Simulation summary

A C atom (in C12H14Hf; bonded to 3 C and Hf; one of 2 alike) of the adsorbed product of the step O-Hf(MeCp)2(OMe)* + H → O-Hf(MeCp)2* + MeOH (earlier: Hf(MeCp)2Me(OMe) binds at O-H and loses Me as CH4) on (101)-oriented α-cristobalite SiO2 with a single-silanol surface concentration of 4.9 × 10¹⁴ cm⁻² (surface coverage 0.61 nm⁻²) was studied in PBEsol ΔSCF on r2SCAN+rVV10 geometries (remark: not checked against measurements; the product may have lower forms), where its core-level C 1s binding-energy shift (relative to C bonded to 3 C and Hf in gaseous Hf(MeCp)2Me(OMe)) equals -0.01 eV.